{"compound": "Rb2SbBr6 (rubidium hexabromoantimonate(IV))", "space_group": "Fm-3m, #225", "system": "(001) in-plane biaxial strain of -3%", "method": "RPBE", "average DOS within approximately ±0.2 eV of the Fermi level [states/eV per atom]": 0.312}
{"compound": "ZrSnSe4", "system": "ultrathin sheet, both in-plane lattice constants changed by -2.4%", "method": "GGA-PBEsol", "average DOS within approximately ±0.2 eV of the Fermi level [states/eV per atom]": 0.196, "ΔE vs. the undeformed cell [meV atom⁻¹]": 11.40, "mean in-plane stress (σxx + σyy)/2 (negative in compression) [N/m]": -1.928}
{"compound": "ordered W0.5Mo0.5N", "space_group": "P3m1, #156", "method": "r²SCAN", "average DOS within approximately ±0.2 eV of the Fermi level [states/eV per atom]": 0.323}
{"compound": "AuCu3Sn4", "space_group": "C2/m, #12", "method": "DFT-LDA", "average DOS within approximately ±0.2 eV of the Fermi level [states/eV per atom]": 0.334}
{"compound": "La3Ga", "space_group": "Pm-3m, #221", "method": "GGA-PBEsol", "average DOS within approximately ±0.2 eV of the Fermi level [states/eV per atom]": 1.347, "Fermi-surface average of vF [10⁵ m/s]": 3.123}
{"compound": "IrNiGe2", "space_group": "Pmn21, #31", "system": "(001) in-plane biaxial strain of +0.5%", "method": "GGA-PBE", "remark": "doubtful", "average DOS within approximately ±0.2 eV of the Fermi level [states/eV per atom]": 0.198}
{"compound": "Ta2CN", "space_group": "P4/nmm", "system": "+3% biaxial strain in the (100) plane, other dimensions held", "method": "WC", "average DOS within approximately ±0.2 eV of the Fermi level [states/eV per atom]": 0.382, "ΔE vs. the undeformed cell [meV atom⁻¹]": 43.63, "mean biaxial stress (tension positive) [GPa]": 19.70}
{"compound": "Au2Cu", "space_group": "P-3m1, #164", "system": "ε_biax = +1.5% in the (0001) plane, all other strains zero", "method": "AM05", "average DOS within approximately ±0.2 eV of the Fermi level [states/eV per atom]": 0.288, "Fermi-surface average of vF [10⁵ m/s]": 11.28, "ΔE vs. the undeformed cell [meV atom⁻¹]": 7.301, "mean biaxial stress (tension positive) [GPa]": 4.905}
{"compound": "Ti (titanium)", "space_group": "Fm-3m, #225", "method": "r²SCAN", "average DOS within approximately ±0.2 eV of the Fermi level [states/eV per atom]": 1.552, "Fermi-surface average of vF [10⁵ m/s]": 3.513}
{"compound": "NbMoAs4", "space_group": "Cm", "system": "+2.4% uniaxial strain along [010]", "method": "r²SCAN", "average DOS within approximately ±0.2 eV of the Fermi level [states/eV per atom]": 0.451, "ΔE vs. the undeformed cell [meV atom⁻¹]": 4.221, "uniaxial stress (tension positive) [GPa]": 3.260}
{"compound": "CsGaSeTe", "space_group": "Pmm2", "method": "GGA-PBE", "average DOS within approximately ±0.2 eV of the Fermi level [states/eV per atom]": 0.127}
{"compound": "Na3In", "space_group": "I4/mmm, #139", "system": "under 6 GPa pressure", "method": "GGA-PBE", "average DOS within approximately ±0.2 eV of the Fermi level [states/eV per atom]": 0.459, "Fermi-surface average of vF [10⁵ m/s]": 6.412}
{"compound": "MoPt", "space_group": "P-6m2, #187", "system": "(0001) in-plane biaxial strain of -1%", "method": "GGA-PBEsol", "average DOS within approximately ±0.2 eV of the Fermi level [states/eV per atom]": 0.748, "Fermi-surface average of vF [10⁵ m/s]": 5.783, "ΔE vs. the undeformed cell [meV atom⁻¹]": 5.632, "mean biaxial stress (tension positive) [GPa]": -5.670}
{"compound": "TiMoSi4", "space_group": "Amm2, #38", "method": "GGA-PBE", "average DOS within approximately ±0.2 eV of the Fermi level [states/eV per atom]": 0.618}
{"compound": "InGaPBi", "space_group": "Pmm2", "method": "GGA-PBE", "average DOS within approximately ±0.2 eV of the Fermi level [states/eV per atom]": 0.148}
{"compound": "ScB3N4", "space_group": "P-6m2", "method": "PBE+D3(BJ)", "average DOS within approximately ±0.2 eV of the Fermi level [states/eV per atom]": 0.266}